DFT results

## CoIn5 (I4/mcm), (100) surface, 6.9 Å film
PBEsol results
vacuum work function: 4.07 eV

## LaHI2, neutral lanthanum vacancy in a sheet, 64-atom cell
HSEsol results
VBM depth below vacuum: 6.82 eV

## V3GaO8 (Cm), Ti substituting for V (site 1 of 3), 16.7% Ti
PBEsol+DMFT results
long-time d-shell moment in the paramagnet (maximum over sites): 0.915 μ_B
maximum instantaneous local moment of a d shell: 1.598 μ_B

## LaPdBi2 (P4/nmm), (100) surface, 9.3 Å film
r²SCAN results
vacuum work function: 3.72 eV

## PdCuZnAl (P4mm)
r²SCAN results
lattice parameter a: 3.038 Å
c-axis lattice parameter: 5.807 Å

## CsRbMnI6 (F-43m)
r²SCAN results
volume: 41.5 Å^3/atom

## ordered In0.5Ga0.25Al0.25N (Amm2), neutral aluminum vacancy, 32-atom cell, from the pure elements
r²SCAN results
remark: doubtful: the cell, or its vacuum, may be too small for this result
defect formation enthalpy ΔH_f: 8.72 eV

## Hf2ZrC3 (C2/m), neutral zirconium vacancy, 24-atom cell, from the pure elements
PBEsol results
defect formation enthalpy ΔH_f: 9.71 eV

## Y2Au (Pnma), substitutional cadmium impurity at the gold site, 1 in 8
r2SCAN-L results
remark: doubtful: it includes the strain energy of another functional's geometry
substitutional energy: 1.32 eV

## Pt2S3 (R-3m)
r2SCAN+rVV10 results
lattice parameter a: 3.574 Å
c-axis lattice parameter: 48.73 Å

## Pb4O2SBr2(010) surface (C2/m), 8.1 Å film
SevenNet-0 (machine-learned potential) results
γ_surf: 0.23 J/m2

## Zr3InN2 (P63/mmc), B substituting for N, 1 in 12
HISS results
mean density of states in a window of roughly ±0.4 eV centred on E_F: 0.357 states/eV per atom

## Sc6Ru5Sn (C2/m), substitutional lutetium impurity at the scandium site (9-fold site), 1 in 12
r2SCAN+SOC results
remark: doubtful: it includes the strain energy of another functional's geometry
substitutional energy: 0.36 eV

## YCuMo2O8 (P-1)
r²SCAN results
conduction-band effective mass: 1.43 m₀

## Ru2IrCuAl2 (P4/mmm), substitutional indium impurity at the ruthenium site, 1 in 8
r²SCAN results
lattice parameter a: 2.973 Å
c-axis lattice parameter: 9.121 Å
average distance from the impurity site to the 8 nearest atoms: 2.701 Å
volumetric strain based on volume per atom: 2.344 %

## ZrWMo2S8 (P3m1), neutral Mo vacancy (site 1 of 2), 36-atom cell
r2SCAN+rVV10 results
mean radial shift ⟨Δr⟩ of the defect's first neighbours (negative if inward): 0.049 Å
maximum change in position of a host atom: 0.333 Å

## BaCoGe (P4/nmm)
HSE06 results
total magnetic moment per atom: 0.10 μ_B/atom

## Co3Ni(100) surface (Pmmn), 6.0 Å film
HSE06 results
remark: doubtful: it includes the strain energy of another functional's geometry
γ_surf: 1.61 J/m2

## TiIr6Rh (Fm-3m)
PBEsol+DMFT results
long-time d-shell moment in the paramagnet (maximum over sites): 0.096 μ_B
maximum instantaneous local moment of a d shell: 1.570 μ_B

## Zr2CoGa (P21/m), (010) surface, 11.3 Å film
PBEsol results
vacuum work function: 3.95 eV

## FeCo2Pt (P4/mmm), neutral iron vacancy, 32-atom cell, from the pure elements
r²SCAN results
defect formation enthalpy ΔH_f: 1.99 eV

## Mg3ScZn8 (P3m1), neutral Mg-on-Zn antisite (site 2 of 4), 36-atom cell
HSE06 results
mean density of states in a window of roughly ±0.4 eV centred on E_F: 0.287 states/eV per atom

## SrSO2 (Aea2)
PBEsol results
volume: 16.0 Å^3/atom

## AgCu5Zn4(101) surface (P4/mmm), 8.6 Å film
HSE06 results
theoretical bandgap: 0.00 eV